- gas-phase reaction Zr(iBu)4 → Zr(iBu)3 + iBu: PBE0-D3(BJ) Zr-L bond length in the reactant (L = leaving ligand, bound through C) 2.228 angstrom, total WMBO to the leaving ligand 0.85, relaxed force constant (1/compliance constant) of the scissile bond 168 N/m, Bader charge of the leaving ligand in the reactant -0.55 e, electronic dissociation energy to frozen fragments 352 kJ mol⁻¹
- gas-phase reaction ZrPh(OMe)3 → Zr(OMe)3 + Ph: PBE0-D3(BJ) Zr-L bond length in the reactant (L = leaving ligand, bound through C) 2.247 angstrom, total WMBO to the leaving ligand 0.77, relaxed force constant (1/compliance constant) of the scissile bond 182 N/m, Bader charge of the leaving ligand in the reactant -0.59 e, electronic dissociation energy to frozen fragments 367 kJ mol⁻¹
- gas-phase reaction Zr(OMe)4(CO) → Zr(OMe)4 + CO: PBE0-D3(BJ) Zr-L bond length in the reactant (L = leaving ligand, bound through C) 2.966 angstrom, total WMBO to the leaving ligand 0.12, relaxed force constant (1/compliance constant) of the scissile bond 4 N/m, Bader charge of the leaving ligand in the reactant 0.00 e, electronic dissociation energy to frozen fragments 18 kJ mol⁻¹
- gas-phase reaction Zr(nPr)Cl3 → ZrCl3 + nPr: PBE0-D3(BJ) Zr-L bond length in the reactant (L = leaving ligand, bound through C) 2.159 angstrom, total WMBO to the leaving ligand 0.90, relaxed force constant (1/compliance constant) of the scissile bond 218 N/m, Bader charge of the leaving ligand in the reactant -0.40 e, electronic dissociation energy to frozen fragments 329 kJ mol⁻¹